PBEsol gives tetragonal Ac2 Hf1 N2 Te2 (I4/mmm) a ΔEf of -1.64 eV per atom.
r2SCAN+D3(BJ) predicts that cubic H4 Pb1 (I-43m) has a ΔEf of 0.48 eV per atom.
mBEEF predicts that tetragonal Bi1 In1 Sn1 (I4mm) has a ΔEf of 0.11 eV per atom.
PET-OMAD-S (machine-learned potential) predicts that monoclinic Al1 Zn2 (C2/c) has a ΔEf of 0.03 eV per atom.
r²SCAN predicts that orthorhombic Ag1 As1 In2 S4 (Pmn21) has a ΔEf of -0.30 eV per atom.
optPBE-vdW predicts that trigonal I6 K1 Sc2 (P-31m) (remark: doubtful: it includes the strain energy of another functional's geometry) has a ΔEf of -1.58 eV per atom.
PBEsol predicts that Mn6FeGaO2 (Fm-3m) has a ΔEf of -0.30 eV per atom.
PBEsol+D3 gives cubic Ca1 Hg1 K1 Sb1 (P-43m) (remark: doubtful: it includes the strain energy of another functional's geometry) a ΔEf of -0.64 eV per atom.
AM05 gives orthorhombic C6 Hf1 Ta6 V2 (Immm) (remark: doubtful: it includes the strain energy of another functional's geometry) a ΔEf of -0.61 eV per atom.
r2SCAN-L gives orthorhombic Cu5 Pt3 (Cmmm) a ΔEf of -0.14 eV per atom.
r2SCAN-L gives cubic Al1 Fe2 Re1 (F-43m) a ΔEf of -0.06 eV per atom.
SevenNet-0 (machine-learned potential) predicts that hexagonal As1 Fe1 Ir1 (P-62m) has a ΔEf of -0.02 eV per atom.
r²SCAN gives FeZn6Ga6 (C2/m) a ΔEf of 0.06 eV per atom.
MACE-MPA-0 (machine-learned potential) predicts that orthorhombic Nb6 O16 Sr1 (Amm2) has a ΔEf of -2.79 eV per atom.
HSE06 predicts that monoclinic Co1 Ta1 (P21/m) has a ΔEf of 0.02 eV per atom.
MACE-MPA-0 (machine-learned potential) predicts that tetragonal Al4 Lu1 Nb2 (I4/mmm) has a ΔEf of -0.41 eV per atom.
MS1 gives monoclinic Br1 Cs1 I1 (Cm) (remark: doubtful: it includes the strain energy of another functional's geometry) a ΔEf of -1.30 eV per atom.
r²SCAN predicts that monoclinic As1 Ga1 In2 P2 (Cm) has a ΔEf of -0.40 eV per atom.
r²SCAN gives rhombohedral Ir1 Pd3 Y2 (R-3m) a ΔEf of -0.79 eV per atom.
HSE06 gives MnNi2Al4 (R-3m) (remark: doubtful: it includes the strain energy of another functional's geometry) a ΔEf of -0.47 eV per atom.
MACE-MPA-0 (machine-learned potential) gives TiRhCoCu (Pmmm) a ΔEf of -0.38 eV per atom.
vdW-DF2 predicts that rhombohedral Cu3 Mo3 Rh2 (R32) (remark: doubtful: it includes the strain energy of another functional's geometry) has a ΔEf of 0.24 eV per atom.
HSE06 predicts that trigonal Ac1 Li2 Na1 P2 (P-3m1) has a ΔEf of -1.02 eV per atom.
PBEsol predicts that rhombohedral Co1 Ge4 Ni2 (R-3m) has a ΔEf of -0.25 eV per atom.
rev-vdW-DF2 predicts that monoclinic S4 Te4 V1 W3 (Pm) has a ΔEf of -0.50 eV per atom.
LDA predicts that orthorhombic ordered SnCdTe0.75Se1.25 (Cmm2) (remark: doubtful: it includes the strain energy of another functional's geometry) has a ΔEf of -0.29 eV per atom.
HSE06+D3(BJ) gives cubic AsS (arsenic monosulfide) (Fm-3m) (remark: doubtful: it includes the strain energy of another functional's geometry) a ΔEf of 0.27 eV per atom. As measured, As4S4 (P21/c) has a formation enthalpy of -138.1 kJ/mol (298 K).
PBEsol predicts that cubic Cu1 In1 Rh1 Zr1 (F-43m) has a ΔEf of -0.47 eV per atom.
PBEsol gives AgCu3 (Pmmn) a ΔEf of 0.05 eV per atom.
r²SCAN predicts that Al3NAs2 (P-3m1) has a ΔEf of -0.22 eV per atom.
SCAN predicts that trigonal ordered Sc4.5Al1.5N (P-3m1) (remark: doubtful: it includes the strain energy of another functional's geometry) has a ΔEf of -0.92 eV per atom.
PBEsol gives Heusler ZrCo2Sn (Fm-3m) a ΔEf of -0.44 eV per atom.